DFT results

GW (G0W0@LDA) gives brucite MgH2O2 in P-3m1 a calculated smallest direct gap of 7.608 eV. GLLB-SC gives AlBAs2 in R3m a calculated smallest direct gap of 0.899 eV. DFT (PBEsol) predicts that B2 ZrRu in Pm-3m (remark: without LO-TO splitting) has a highest zone-center phonon of 190 cm-1. WC predicts that Cd2SSe in P-4m2 (-1.6% biaxial strain in the (001) plane) has a hole mass (harmonic mean over directions) of 0.172 m_e.